KCuH2 (C2/m), +3% uniaxial strain along [001] | PET-MAD-S 1.6+D3(BJ) (machine-learned potential) | strain energy: 1.847 meV atom⁻¹ | uniaxial stress (+ tensile, − compressive): 1.258 GPa
ordered Sc0.25In0.25Ga0.5N (I-4, tetragonal) | GFN1-xTB (tight binding) | volume per atom: 11.8 A^3/atom
ordered K0.5Na0.5InBr2 (P2/m, monoclinic) | DFT (PBEsol) | average electron effective mass: 0.37 m0
A15 V3Sb | revTPSS | density of states within about 0.2 eV of the Fermi energy: 0.612 states/eV per atom
V5Cu intermetallic (P2/m, monoclinic) | HSE12 | density of states within about 0.4 eV of the Fermi energy: 0.560 states/eV per atom
CaAg2 intermetallic (Imma, orthorhombic) | r2SCAN meta-GGA | longest Ag bond length in the first coordination shell: 3.436 angstrom
Ga4In2AuAgLa2 (C2, monoclinic), biaxially strained by -1.6% in the (001) plane | r²SCAN-L | density of states within about 0.2 eV of the Fermi energy: 0.320 states/eV per atom
Au2CaSiS4 (Pmn21) | DFT (PBEsol) | average electron effective mass: 0.36 m0
In5P2Bi3 (I-4m2) | MGGAC | density of states within about 0.2 eV of the Fermi energy: 0.036 states/eV per atom
K2InH5 (potassium indium hydride) (P4/mmm, tetragonal) | DFT (PBEsol) | lowest zone-centre optic mode frequency (negative when imaginary): 69.03 cm^-1 | average high-frequency dielectric constant: 3.594 | static refractive index n(0) averaged over directions: 1.896
PdRh2Pt intermetallic (I-4m2, tetragonal) | DFT (PBEsol) | room-temperature resistivity: 9.1 μΩ·cm
Al2Hf4CN (P-3m1, trigonal) | MS-PBEl | formation energy per atom: -0.90 eV/atom
NbVO5 (niobium vanadium oxide) (P4/nmm, tetragonal), at 6 GPa | DFT (PBEsol) (remark: without LO-TO splitting) | highest-frequency Γ mode without LO–TO splitting: 1006 cm^-1
YScIn2N4 (yttrium scandium indium nitride) (P4/mmm, tetragonal) | DFT-LDA (remark: without LO-TO splitting) | highest-frequency Γ mode without LO–TO splitting: 494 cm^-1
TiCuAl2 intermetallic (I-4m2, tetragonal) | PET-OMat-S (machine-learned potential) | volume per atom: 15.0 A^3/atom
W5Ag intermetallic (Cmmm, orthorhombic), biaxially strained by -2% in the (001) plane | HSE06 hybrid DFT (remark: without LO-TO splitting) | highest-frequency Γ mode without LO–TO splitting: 212 cm^-1
Mg2HfIn (P4/mmm) | SOGGA11 (remark: without LO-TO splitting) | highest-frequency Γ mode without LO–TO splitting: 247 cm^-1
Ti4GeSiC2 (P-6m2) | mBEEF | density of states within about 0.2 eV of the Fermi energy: 0.383 states/eV per atom
ordered MgSnP1.5As0.5 (C2, monoclinic), biaxially strained by +1.5% in the (001) plane | HSE06 hybrid DFT | theoretical E_gap: 1.77 eV
ZnHfO3 (zinc hafnium oxide) (R-3, rhombohedral) | DFT (PBEsol) | compression modulus: 169 GPa
In2Ga2S2TeSe (Pm) | HSE06 hybrid DFT | theoretical E_gap: 1.73 eV
InGa3PBi3 (Amm2, orthorhombic) | DFT (PBEsol) (remark: without LO-TO splitting) | highest-frequency Γ mode without LO–TO splitting: 273 cm^-1
Sr4YSc7O16 (strontium yttrium scandium oxide) (Pm, monoclinic) | r2SCAN meta-GGA (remark: without LO-TO splitting) | highest-frequency Γ mode without LO–TO splitting: 652 cm^-1
VTaNbC3 (vanadium tantalum niobium carbide) (Imm2, orthorhombic) | OFR2 (remark: doubtful: it includes the strain energy of another functional's geometry) | formation energy per atom: -0.63 eV/atom
In4Ga2P3As3 (Pmm2) | r2SCAN meta-GGA | formation energy per atom: -0.39 eV/atom
copper germanium telluride (Imm2, orthorhombic) | HSE06 hybrid DFT (remark: doubtful: it includes the strain energy of another functional's geometry) | formation energy per atom: -0.19 eV/atom [lab value: Cu2GeTe3 (phase not stated): formation enthalpy -92 kJ/mol (298 K, EMF)]
Ti6CoSe2 (titanium cobalt selenide) (P-62m, hexagonal) | r2SCAN meta-GGA | unit-cell parameter a: 6.915 angstrom | c lattice constant: 3.350 angstrom | density ρ: 6.034 g/cm3 | mean nearest-neighbour distance: 2.544 angstrom
lead(II) zirconate (R-3, rhombohedral) | DFT (PBEsol) | static ε_r: 19.5 [lab value: PbZrO3 (Pbam): static permittivity 200]
In2Si2S3O3 (P1), +2% uniaxial strain along [001], other dimensions held | DFT (PBEsol) | lowest zone-centre optic mode frequency (negative when imaginary): 58.01 cm^-1
Ga5Sb3Te3 (Pmm2) | PET-OMat-S (machine-learned potential) | volume per atom: 31.8 A^3/atom
Cd5OTe4 (I-4m2, tetragonal) | r2SCAN meta-GGA | lowest zone-centre optic mode frequency (negative when imaginary): 23.42 cm^-1
CaPbHf2O6 (Imm2), +2% biaxial strain in the (100) plane | SevenNet-0 (machine-learned potential) | strain energy: 9.999 meV atom⁻¹ | average in-plane stress (tensile positive): 5.731 GPa